the Y-Zr-Rh compound Y₂ZrRh₂ [Immm, no. 71] was studied in DFT-r2SCAN, where its incompressibility equals 101 GPa.

Within r2SCAN+rVV10, C₁₆H₁₂O₃ [P1̄, no. 2] is found to have a volume of 9.2 Å³/atom.

Within DFT-r2SCAN, the Ta-Mn-Fe compound Ta₆Mn₅Fe [Immm, no. 71] is found to have a number of 5d electrons per tantalum atom in filled states of 4.0, an occupied Ta 5d band center relative to the Fermi level of -2.93 eV, a number of 3d electrons per manganese atom in filled states of 6.0, an occupied Mn 3d band center relative to the Fermi level of -2.00 eV, a number of 3d electrons per iron atom in filled states of 6.9 and an occupied Fe 3d band center relative to the Fermi level of -2.26 eV.

Within DFT-r2SCAN, the Ca-Ni-Sn compound Ca₂Ni₂Sn [C2/c, no. 15] is found to have an imaginary dielectric function ε_2 (interband only) at 3 eV of 9.3 and an imaginary dielectric function ε_2 (interband only) at 5 eV of 5.3.

the thallium copper cadmium sulfide TlCuCdS₂ [P2/c, no. 13] was studied in r2SCAN+rVV10, where its calculated direct gap E_g^dir equals 2.06 eV and its calculated E_g^SOC equals 1.41 eV.

Within DFT-HSE06, SrAg2GeS4 [I222] is found to have a calculated band gap E_g of 1.41 eV. Experiment gives SrAg2GeS4 (tetragonal) a band gap of 1.73 eV.

Mg2Au4Sn [C2/m] was studied in DFT-r2SCAN, where its worst-axis ρ_0λ equals 17.9 ×10⁻¹⁶ Ω m².

Within DFT-r2SCAN, RbPTeO₅ [P1̄, no. 2] is found to have an electron effective mass at 23° from [101̄] of 1.4 mₑ, a m_e* at 22° from the (010) plane normal of 1.7 mₑ and an electron effective mass at 21° from [11̄1] of 3.4 mₑ.

CuYSrTeSe₂ [Cmcm, no. 63] was studied in r2SCAN+rVV10, where its principal component of the electric field gradient at the copper site equals 1.60 ×10²¹ V/m², its Cu-site field-gradient asymmetry parameter equals 0.36, its size of the Cu NMR quadrupolar coupling C_Q equals 8.49 MHz, its highest NQR transition frequency for Cu equals 4.33 MHz, its principal component of the electric field gradient at the tellurium site equals -9.57 ×10²¹ V/m² and its Te-site field-gradient asymmetry parameter equals 0.11.

Within r2SCAN+rVV10 shifted to the HSE06 gap, the rubidium gold chloride RbAuCl₂ [R3̄m, no. 166] is found to have a long-wavelength index of refraction of 1.58, a clamped-ion dielectric permittivity ε(∞) of 2.49, a refractive index at 589 nm of 1.60, a long-wavelength Δn of 0.161, a double refraction for 589 nm light of 0.171 and an Abbe coefficient of 38.

Within r2SCAN+rVV10, C13H9BrF3N [P21/m] is found to have a hole effective mass along the b axis of 2.1 mₑ, a hole mass along an axis tilted 12° from [101̄] of 4.8 mₑ and a hole mass along an axis tilted 7° from [101] of 32 mₑ.

the ruthenium silicide Ru₅Si₃ [Pbam, no. 55] was studied in DFT-r2SCAN, where its formation energy per atom equals -0.46 eV atom⁻¹.

(NH₄)₂Zn₂P₆O₁₈·8H₂O [P1̄, no. 2] was studied in r2SCAN+rVV10, where its electron effective mass at 16° from [11̄1̄] equals 0.52 mₑ and its m_e* perpendicular to that axis equals 0.51 mₑ.

Pd5Pt6Bi [Immm] was studied in DFT-r2SCAN, where its number of 4d electrons per palladium atom in filled states equals 9.3, its occupied Pd 4d band center relative to the Fermi level equals -2.68 eV, its number of 5d electrons per platinum atom in filled states equals 9.0, its occupied Pt 5d band center relative to the Fermi level equals -2.95 eV, its number of 6s electrons per bismuth atom in filled states equals 1.7 and its occupied Bi 6s band center relative to the Fermi level equals -11.51 eV.

Within r2SCAN+U shifted to the HSE06 gap, the potassium radium chromium fluoride KRa₂Cr₂F₁₁ [I4/mmm, no. 139] is found to have a refractive index for 589 nm light polarised normal to the c axis of 1.50 and an index of refraction along c at a wavelength of 589 nm of 1.49.

Within DFT-r2SCAN, the 99Ru Mössbauer resonance in Ru-Pd-Al compound RuPdAl₂ [P4/mmm, no. 123] is found to have an isomer shift (IS) at the Ru site relative to Ru metal of -0.53 mm/s, a quadrupole coupling eQV_zz at the Ru site of 0.00 mm/s, a principal component of the electric field gradient at the ruthenium site of 0.011 ×10²¹ V/m² and a Ru-site field-gradient asymmetry parameter of 0.00.